rev-vdW-DF2 predicts that δ-Ni2Si(100), Ni termination, with H in a subsurface interstitial site (lattice parameters b < a < c, adsorbed H at 9.6 atoms/nm² (5 per cell), the weakest-bound one placed in its lowest-energy site up to 2.15 Å deep, others left on the surface) (remark: this method missed its lab check on pure metals; reference state: metastable, as a structure with two adatoms bonded lies lower) has an energy relative to adsorbed H of 0.84 eV. rev-vdW-DF2 gives Ti(0001) with subsurface interstitial H (1.9 H/nm², most stable site at a depth of 2.15–4.3 Å) (remark: this method missed its lab check on pure metals; magnetic, but relaxed without spin) an energy relative to adsorbed H of 0.56 eV. rev-vdW-DF2 gives interstitial H in the subsurface of Si-terminated PtSi(011) (lattice parameters b < a < c, adsorbed H at 10.1 atoms/nm² (8 per cell), the weakest-bound one placed in its lowest-energy site up to 2.37 Å deep, others left on the surface) (remark: this method missed its lab check on pure metals; reference state: metastable, as a structure with two adatoms bonded lies lower) an energy relative to adsorbed H of 1.15 eV.